{"formula": "chalcopyrite MgGeP2(001) on a cubic Ge(110) substrate, coincidence cell 2", "xc": "r2SCAN+rVV10 with HSE06 band edges", "ΔEv (MgGeP2 relative to Ge) [eV]": -1.18, "ΔEc (MgGeP2 relative to Ge) [eV]": 0.234}
{"formula": "rutile-type RuO2(110)/orthorhombic NiSi(111) stack", "xc": "r2SCAN+rVV10", "work of separation [J m-2]": 2.51, "shortest interatomic distance across the interface [Å]": 1.64, "contact potential across the interface [eV]": 0.663}
{"formula": "CdS–GaSb heterointerface, pseudomorphic on CdS0.8125Te0.1875(110)", "xc": "HSE06+SOC", "remark": "this method failed a lab check: barrier for electrons", "ΔEc (GaSb relative to CdS) [eV]": 0.738}
{"formula": "cubic SrHg(100)/cubic CsPbBr3(100) stack", "xc": "r2SCAN+rVV10", "remark": "this method failed a lab check: work of separation", "work of separation [J m-2]": 0.966}
{"formula": "hexagonal close-packed Os(0001)/cubic BaSe(100) stack", "xc": "r2SCAN+rVV10", "shortest interatomic distance across the interface [Å]": 2.64, "interface dipole potential [eV]": 3.11}
{"formula": "Sn(100) on CaO(110) (rock salt structure)", "xc": "r2SCAN+rVV10 with HSE06 band edges", "n-type SBH [eV]": 1.83}
{"formula": "Mg3Zr on a HfO2 substrate", "xc": "r²SCAN", "remark": "a learned potential made the glass", "work function of the separated electrode [eV]": 3.39}
{"formula": "Cu on AlGaAs2(001)", "xc": "r²SCAN", "interface energy per unit area [J m-2]": 1.29}
{"formula": "RuAl(110) on ZrO2(110) (polar orthorhombic hafnia structure)", "xc": "r2SCAN+rVV10", "remark": "this method failed a lab check: a work of adhesion's change between two substrates", "work of separation [J m-2]": 1.76, "adhesion energy Wad (capped at twice the metal's surface energy) [J m-2]": 1.76, "wetting angle [degrees]": 110}
{"formula": "CuAu-I-type MnPt(001)/cubic CuBr(100) stack", "xc": "r2SCAN+rVV10", "remark": "this method failed a lab check: work of separation", "work of separation [J m-2]": 1.61}
{"formula": "cubic Ba3SnO(110)/monoclinic As2Se3(010) stack", "xc": "r2SCAN+rVV10", "shortest interatomic distance across the interface [Å]": 2.62, "interface dipole potential [eV]": -2.53}
{"formula": "Fm-3m Al(111) on P42/mnm TiO2(110), fit 3", "xc": "r2SCAN+rVV10", "remark": "this method failed a lab check: work of separation", "work of separation [J m-2]": 1.10}
{"formula": "orthorhombic OsAs2(010) on a cubic AlP(100) substrate, coincidence cell 2", "xc": "r2SCAN+rVV10 with HSE06 band edges", "ΔEv (OsAs2 relative to AlP) [eV]": 0.506, "ΔEc (OsAs2 relative to AlP) [eV]": -0.506}
{"formula": "interface between Sb(0001) and rutile-structured ZnF2(100)", "xc": "r2SCAN+rVV10", "remark": "this method failed a lab check: a work of adhesion's change between two substrates", "work of separation [J m-2]": 0.220, "adhesion energy Wad (capped at twice the metal's surface energy) [J m-2]": 0.223, "wetting angle [degrees]": 105}
{"formula": "Ir on top of Ge(100)", "xc": "r2SCAN with HSE06 band edges", "n-type SBH [eV]": 0.749, "p-type SBH [eV]": -0.0959, "experiment": "Ir on Ge: Schottky barrier for electrons 0.42 eV (300 K, n-type)"}
{"formula": "WSTe/MoSeTe vdW heterojunction", "xc": "r2SCAN+rVV10", "binding energy Eb [meV/Å²]": 17.8, "interlayer spacing [Å]": 3.97, "interface dipole energy [eV]": -0.0308}